r2SCAN+rVV10 run on amorphous SiOCN with 11% H (modelled as Si40O40N18C10H14), reaction Si-C + H2O → Si-OH + H-C of one molecule with one Si-C bond, at one 1.98 Å bond picked for a low transition state and for a low product, with the attacked Si bonded to 2 O, 1 N and 1 C, and the leaving C to 2 H and 2 Si at angles of 97°, 109° and 140° to the bond (remark: barely checked against measurements; the glass is a bond-switching model; probably about 0.2 eV too low, to judge by coupled cluster on molecules) finished: TS energy (relative to the isolated molecule and bare glass) = 0.39 eV, activation barrier ΔE‡ referenced to the molecule's most stable precursor state at the bond = 1.07 eV
PBEsol on HSE06 geometries run on sapphire (alumina), C_Al-O_i complex, charge 0, spin 1/2, about C1 symmetry, nucleus: O with 1 C at 1.32 Å and 2 Al at 1.93 to 1.98 Å, 3.45 Å from the atom with the most spin (remark: this charge is never the stable one) finished: ¹⁷O A_iso = -6.34 MHz, anisotropic part b of the ¹⁷O hyperfine interaction (A∥ = a_iso + 2b) = -7.73 MHz, Voronoi spin population of the atom = 0.041 electrons
ωB97M-V//ωB97X-D3(BJ) run on the gas-phase dissociative electron attachment e⁻ + Te(CF3)Cl → TeCl⁻ + CF3 (remark: not checked against measurements) finished: thermodynamic energy threshold E_thr at 0 K = -0.21 eV
r2SCAN+rVV10 run on GaEt3 adsorbed on bare Ge(100), with buckled dimers (p(2×2)), coverage 0.78 per nm², intact (remark: at best metastable, as a reacted form is lower in r2SCAN+rVV10) finished: shortest bond length between an Ga atom of the adsorbate and an Ge atom of the surface = 2.62 Å, maximum adsorption-induced Ga–C bond length change = 0.100 Å, maximum adsorption-induced C–H bond length change = 0.015 Å
r2SCAN-D4//ωB97X-D3(BJ) run on homogeneous gas-phase protolytic reaction between ScBr3 and CH3OH producing Sc(CH3O)Br2 and HBr (remark: the same calculation in ωB97M-V missed its lab check on transition metals' reaction enthalpies) finished: 298 K reaction enthalpy = 8.3 kJ/mol
PBEsol (partly with r2SCAN force constants) + T-matrix and Boltzmann transport run on B1 magnesium oxide, K_Mg, charge -1, no free-carrier scattering, 1e20 defects/cm³ (remark: the same calculation in r2SCAN missed its lab check on dopants that give free carriers) finished: κ_L (300 K, defect mass perturbation only) = 50.9 W/m·K
RPBE//rev-vdW-DF2 run on the reaction Al(CH3)2(Cp)* → Al(CH3)2* + (Cp)* on Al-terminated θ-CuAl2(001) (remark: DFT didn't follow the whole path; the reactant is unbound in this method, so this means little; the top lies below the separated reactants or products) finished: intrinsic activation energy of the surface step, from the adsorbed reactant = -0.01 eV
harmonic transition-state theory on r2SCAN+rVV10//rev-vdW-DF2 run on CH2CH* → CH2C* + H* on Co/Si-terminated CoSi2(110) (remark: the same calculation in rev-vdW-DF2 missed its lab check on barriers) finished: log₁₀ of the forward rate constant k_f (s⁻¹) at 200 °C = 1.3, log₁₀ of the forward rate constant k_f (s⁻¹) at 300 °C = 3.6, log₁₀ of the forward rate constant k_f (s⁻¹) at 400 °C = 5.2, log10 of the site-normalized backward rate constant in s⁻¹ at unit coverages, 300 °C = 9.0
transition-state theory on HSE06-D3(BJ)//r2SCAN+rVV10 run on amorphous Si3N4 film surface with NH2 and NH site densities of 4.3 and 4.3 nm⁻², respectively, reaction [C2H3O2]* + Ru(tmm)(CO)3 → [C2H3O2]Ru(tmm)(CO)2* + CO (Ru(tmm)(CO)3 = tricarbonyl(trimethylenemethane)ruthenium) at a full inhibitor layer of acetic acid (bound by AcOH + NH2* → C2H3O2* + NH3; 4.3 per nm²), 1.16 nm² cell, gas at 10 Pa (remark: not checked against measurements; an unconfirmed saddle; its edge-sharing tetrahedra may be unusually reactive; one patch of a glass that a learned potential made; the slab has a lower form; with estimated vibrations) finished: log10(r_net / s⁻¹) per site at 150 °C, competing reactions neglected = -16.9, log10(r_net / s⁻¹) per site at 250 °C, competing reactions neglected = -13.7, log10(r_net / s⁻¹) per site at 350 °C, competing reactions neglected = -11.5
PBEsol on r2SCAN geometries run on monoclinic HfO2(010) between W(110) electrodes, model's only Hf atom bonded to five O in the monoclinic HfO2(010) in a stack (remark: atoms' shifts narrowly missed their lab check; one small model of the interface; the shift's zero is unsure by a few tenths of an eV; the frozen core made Hf's shifts 21% too large in test molecules) finished: initial-state Hf 4f binding-energy shift (relative to the mean line 3 to 5.5 Å from the metal in the monoclinic HfO2(010)) = -0.05 eV
r2SCAN+rVV10 run on perovskite SrTiO3 with 4 Ca for Sr in 8 formula units, one quasi-random cell, (001) film at 0% biaxial strain, space group Pm, pseudocubic axes a ≤ b (remark: not checked against measurements; the perovskite cell's tilts and polarity may come from its cation order; for one orientation of the dopants; omits the quantum motion that keeps real SrTiO3 non-polar; includes local shifts around the defects) finished: mean polar off-centring of titanium along the a axis = 0.127 Å, average b-axis polar displacement of titanium atoms = 0.025 Å, average c-axis polar displacement of titanium atoms = 0.000 Å
PBE0-D3(BJ)//ωB97X-D3(BJ) run on dissociative ionization of gaseous Mo(NH3) to Mo + NH3⁺ + 2 e⁻ by electron impact (remark: not checked against measurements; a ground state's spin is unsure) finished: thermodynamic energy threshold E_thr at 0 K = 10.26 eV